First-principles data

When Th₄Si₃Te₂ (P3̄m1) is calculated with r²SCAN, the spin polarisation of the current, negative for the minority spin is 0.0 %, the highest plasma frequency of any direction is 4.18 eV, the resistivity times mean free path is 25.4 10⁻¹⁶ Ω m², the resistivity times mean free path, along the best axis is 17.3 10⁻¹⁶ Ω m² and the root-mean-square Fermi velocity is 5.58 10⁵ m/s.

When LiInSnSe₄ (I4̄) is calculated with HSE06, the calculated least direct gap is 2.26 eV.